Simulation summary

Compound	System	Functional	Remark	Interatomic distance of the closest molecule–surface copper–copper pair [Å]	Shortest adsorbate–surface O–Cu distance (O of the adsorbate, Cu of the surface) [Å]	Maximum fractional increase in the molecule's Cu-O bond length upon adsorption [%]	Q_Bader(adsorbate) [e]
bare Cu(111)	bis(hexafluoroacetylacetonato)copper adsorbed, 1.48 nm² cell	r²SCAN+rVV10	a lower, reacted state exists; the adsorbed molecule has a nearly broken bond	2.39	2.12	26	-0.99